Calculated properties

With r2SCAN with half a core hole, we obtain for an O atom (neighbours Ga at 1.87 Å (which has 5 O), In at 2.05 Å (5 O), In at 2.14 Å (6 O); 1.94 Å from the defect) at an O vacancy (charge +2; the missing O was bonded to 3 In; nearest metals In at 2.3 Å, In at 2.5 Å, In at 2.7 Å, In at 3.2 Å and Ga at 3.5 Å) in amorphous InGaZnO₄ generated with a cooling rate of 270 K/ps (broadening of 1 eV, energy axis shifted so the ZnO peak matches experiment) (remark: not checked against measurements; a learned potential made the glass) a peak cross-section of the O K-edge absorption (1st of 3 peaks) of 0.92 Mb, a peak cross-section of the O K-edge absorption (2nd of 3 peaks) of 1.13 Mb and a peak cross-section of the O K-edge absorption (3rd of 3 peaks) of 0.47 Mb.